DFT results

Within ωB97M-V/C-PCM//B3LYP-D4 with no outer waters, the binding of C10H12N2O8⁴⁻ to [Sc(H2O)7]³⁺ in water to give [Sc(C10H12N2O8)(H2O)]⁻ and 6 H2O (ligand, in any protonation state: ethylenediaminetetraacetate) (remark: the same calculation in ωB97M-V/SMD missed its lab check) is found to have a log10 of the binding constant at 25 °C of 85.5.
the gas-phase dissociative electron attachment e⁻ + IrCp(vtms) → Ir(vtms) + Cp⁻ (vtms: vinyltrimethylsilane) was studied in ωB97M-V//ωB97X-D3(BJ) (remark: not checked against measurements), where its thermochemical threshold energy at 0 K equals 2.47 eV.
Within r²SCAN+rVV10, an unsupported 6-cation-layer Hf0.5Zr0.5O2 (100) slab cleaved from the centrosymmetric orthorhombic Pbcn phase (indexed on a 4.9 × 5.7 × 5.2 Å cell, Hf and Zr in alternate planes, with 1 × (O replaced by NH) on each face per 30 Å² cell) (remark: not checked against measurements; it may have no barrier to the lower form; only metastable) is found to have an effective coordination number in cation layer 1 (counted from the surface, mean of both faces) of 4.7, an effective coordination number in cation layer 2 (counted from the surface, mean of both faces) of 6.0 and an effective coordination number in cation layer 3 (counted from the surface, mean of both faces) of 5.9.
Within HSE06 hybrid DFT, the complex formed by a Cu dopant on a Zn site and a Si dopant on a Zn site in zinc oxide (ZnO) (charge +2, spin 1/2, about C1 symmetry, nucleus: Zn with 4 O at 1.96 to 2.00 Å, 3.18 Å from the atom with the most spin) (remark: the isotropic part lacks core polarization) is found to have a principal ⁶⁷Zn hyperfine value (smallest in size) of 0.55 MHz, a principal ⁶⁷Zn hyperfine value (middle in size) of 1.61 MHz and a principal ⁶⁷Zn hyperfine value (largest in size) of 3.00 MHz.
The B primary knock-on atom (PKA) in boron nitride (BN) (hexagonal BN structure, bonded to 3 N, 192-atom cell at 0 K, at r2SCAN+rVV10's lattice, kicked along [-0.46 -0.54 1 -0.4], 46° from pointing at a bonded neighbour, on a line that passes 1.0 Å from the N atom 1.0 Å ahead, one trajectory after a recoil of 24.8 eV) was studied in RPBE on r²SCAN geometries (remark: not checked against measurements), where its potential energy over the perfect crystal's (at the trajectory's highest frame) equals 19.90 eV.
The removal of one surface atom as SiS(g) on NiSi(010) (Pnma, b < a and b < c) with 14.2 S atoms per nm² adsorbed on the clean surface (1.13 nm² cell) was studied in RPBE//r²SCAN+rVV10 (remark: not checked against measurements; a rebuilt layer, which a real surface needn't reach; an upper bound; the starting surface has a lower form), where its removal energy (at the easiest site found, with any ligands taken from the surface) equals 2.46 eV.
Within r²SCAN with half a core hole, an O atom (neighbours In at 2.02 Å (which has 5 O), In at 2.09 Å (5 O), In at 2.10 Å (3 O); 2.88 Å from the defect) at an O vacancy (charge 0; the missing O was bonded to 1 In and 2 Zn; nearest metals In at 1.7 Å, Zn at 1.7 Å, Zn at 2.6 Å, In at 3.5 Å and In at 3.6 Å) in indium zinc oxide (amorphous, 5 In per 1 Zn) (1 eV broadening, energy scale calibrated to ZnO's measured peak) (remark: not checked against measurements; a learned potential made the glass) is found to have a peak cross-section of the O K-edge absorption (1st of 4 peaks) of 1.04 Mb, a peak cross-section of the O K-edge absorption (2nd of 4 peaks) of 0.83 Mb, a peak cross-section of the O K-edge absorption (3rd of 4 peaks) of 0.73 Mb and a peak cross-section of the O K-edge absorption (4th of 4 peaks) of 0.46 Mb.
A surface O atom (bonded to Ir, and to C and Ir of the adsorbate; 0.8 Å above the adsorbate-free surface's top heavy atom) beside intact adsorbed (1,3-cyclohexadiene)(methylcyclopentadienyl)iridium on Ir(111)-(2×2) with 0.25 ML of O in fcc sites (coverage 0.98 per nm²) was studied in r²SCAN on r²SCAN+rVV10 geometries (remark: partly dissociated, with a bond stretched by over 18%; a bond of the surface opens), where its Bader charge of O (ground state) equals -0.97 e and its Bader charge of O (with the core hole, counting its charge) equals -0.67 e.
Within LC-ωPBE-D3(BJ)/SMD//B3LYP-D4 with no outer waters, the aqueous conversion of [Cd(C6H6O7)(H2O)3] (distorted octahedral, singlet, ligand bound by 1 alcohol OH and 2 carboxyl O, protonated at carboxyl O and coordinated alcohol O) to [Cd(C6H6O7)(H2O)5] (octahedral, singlet, ligand bound by 1 carboxyl O, protonated at alcohol O and carboxyl O) (balanced by liquid water; ligand, in any protonation state: citrate) (remark: not checked against measurements) is found to have a standard Gibbs energy change at 25 °C of 29.5 kJ/mol.
Within r²SCAN+rVV10, the band of the rock of CH3 bonded to N (the 2nd highest in wavenumber of 3 such; 3 modes per cell) at the reacting site after the step La-O-H* + Hf(NMe2)4 → La-O-Hf(NMe2)3* + HNMe2 (earlier: LaCp3 binds at O-H and loses Cp as CpH, then H2O replaces the grafted group's Cp with OH, releasing CpH (twice)) on low-cristobalite SiO2(101) (single-silanol coverage: 4.9 nm⁻²) (1.6 nm² cell) (remark: not checked against measurements; other bonds also changed, which the equation doesn't show; the product may have lower forms) is found to have an infrared intensity (per cell, field normal to the surface) of 4.0 km/mol.
Within r²SCAN on HSE06 geometries, the complex formed by a Hf dopant on an Al site and interstitial H in aluminum nitride (AlN) (charge -1, spin 1/2, about C1 symmetry, nucleus: Al with 4 N at 1.88 to 1.90 Å, 3.2 Å from the atom with the most spin) is found to have a net spin on the atom (in its Voronoi cell) of 0.007 electrons.
Within RPBE//rev-vdW-DF2, NO(ads) on PF3-precovered Mo(110) with a PF3 areal density of 3.6 × 10^14 cm⁻² (1.12 nm² cell) (remark: the same calculation in rev-vdW-DF2 missed its lab check on clean surfaces) is found to have an adsorption energy (negative if bound) of -3.09 eV and a change in adsorption energy from the clean surface (positive if weaker) of -0.12 eV.
He migration by the interstitial mechanism in Ti2AlC [P63/mmc] was studied in PBEsol on rescaled r²SCAN geometries (remark: not checked against measurements), where its migration barrier for diffusion in three dimensions (without zero-point energy) equals 3.77 eV and its migration barrier for diffusion in three dimensions (with zero-point energy from r2SCAN) equals 3.83 eV.
TaIr [Pmma] (averaged over orientations, single crystal with fully diffuse surfaces) was studied in PBEsol + a Boltzmann size-effect model (remark: not checked against measurements; its bulk resistivity comes from a calculation that missed its lab check; the lattice has imaginary phonons at 295 K in one or more functionals), where its square-wire resistivity at 295 K (5 nm wide) equals 51.5 μΩ cm, its square-wire resistivity at 295 K (10 nm wide) equals 41.4 μΩ cm, its square-wire resistivity at 295 K (20 nm wide) equals 36.6 μΩ cm and its square-wire resistivity at 295 K (50 nm wide) equals 33.8 μΩ cm.
Interstitial H in 2H-molybdenum disulfide [P6_3/mmc, no. 194] (net spin 1 μB at charge 0 and 0 μB at charge -1) was studied in r²SCAN + one-dimensional multiphonon theory with HSE06 coupling (remark: from an extrapolated curve; such values missed their lab check badly, and real capture can be far faster), where its direct multiphonon capture cross-section at 300 K (electron capture at charge 0) equals 5.8e-16 cm².
An O atom (bonded to 1 In and 2 Ga; 3.27 Å from the defect) at an O vacancy (charge 0; the missing O was bonded to 1 Ga and 3 Zn; nearest metals Zn at 1.7 Å, Zn at 1.7 Å, Zn at 1.9 Å, Ga at 2.1 Å and Ga at 3.3 Å) in a-In–Ga–Zn–O with cation ratio In:Ga:Zn = 1:3:6 was studied in LAK on r²SCAN geometries (remark: such values missed their lab check; a learned potential made the glass), where its quadrupole coupling C_Q of ¹⁷O equals 4.06 MHz.